Computed values

C28H18Br4CoF2N2O2 (#5) by r2SCAN+rVV10 => ΔE to next VB (same spin) 0.44 eV, energy distance to the opposite-spin VBM 0.08 eV
Y2RbCsS4 (#187) by r2SCAN+rVV10 shifted to the HSE06 gap => ordinary index no at 589 nm (E ⊥ c) 2.26, refractive index along the c axis at 589 nm 2.19
Sc5Pd2In4 (Pbam) by DFT (r2SCAN) => Sc 3d PDOS per atom integrated over occupied states 1.8, occupied Sc 3d band center relative to the Fermi level -1.87 eV, Pd 4d PDOS per atom integrated over occupied states 9.2, occupied Pd 4d band center relative to the Fermi level -3.83 eV, In 5s PDOS per atom integrated over occupied states 1.2, occupied In 5s band center relative to the Fermi level -5.94 eV
PtFeMg4La2 (#38) by DFT (r2SCAN) => enthalpy of formation -0.32 eV per atom
V2Rh9Ir (P4/mmm) by DFT (r2SCAN) => C_abs/V of a small sphere in water (400–700 nm) 5.9 μm²/μm³, C_abs/V of a small sphere in water (700–1350 nm) 1.9 μm²/μm³
Ga4Ag6Mg (#187) by DFT (r2SCAN) => zz component of the Mg electric-field-gradient tensor in its principal axis system -0.19 ×10²¹ V/m², electric field gradient asymmetry η at the magnesium nucleus 0.00, Mg NQCC (absolute value) 0.930 MHz, highest nuclear quadrupole resonance frequency of magnesium 0.279 MHz
FeTe6O13 (#2) by r2SCAN+U => mean net atomic charge of Fe from Bader analysis 1.55 e, mean net atomic charge of Te from Bader analysis 2.42 e, mean net atomic charge of O from Bader analysis -1.24 e
Mg2Fr2Po3 (#12) by r2SCAN+rVV10 => calculated band gap Eg 1.11 eV